First-principles data

1. Ge(100)-(2×1):H (one H on each dimer atom) with 4.7 H per nm² replaced by F, lateral cell area of 1.28 nm²: r²SCAN+rVV10 (remark: from a provisional projection) average F–Ge ICOHP of added F bonded to 1 Ge -6.99 eV, ⟨ICOBI⟩(F–Ge), added F, CN_Ge = 1 0.69